Simulation summary

| Formula | Case | Method | Remark | log10 of the reactive sticking coefficient at 300 °C, neglecting site blocking by the layer |
|---|---|---|---|---|
| surface reaction CH$_{3}$CH$_{2}$I_ads → CH$_{2}$CH$_{2}$I_ads + H_ads on Mo(110) with 2.7 × 10¹⁴ cm⁻² of preadsorbed CH$_{2}$CHCH$_{2}$ | A = 1.12 nm² | harmonic transition-state theory on RPBE//rev-vdW-DF2 | the barrier may be too high, as the path starts above the reactants' lowest state; any barrier to entering the layer is left out; the saddle is mainly another motion than the bond's breaking; further bonds break past the saddle | -7.2 |